Simulation summary

Q: What does r2SCAN+SOC give for a (110) slab of Ca₂PtAu (No. 123) (7.4 Å thick film) (remark: doubtful)?
A: The electronic density of states near the Fermi level (within about 0.2 eV) is 0.397 states/eV per atom.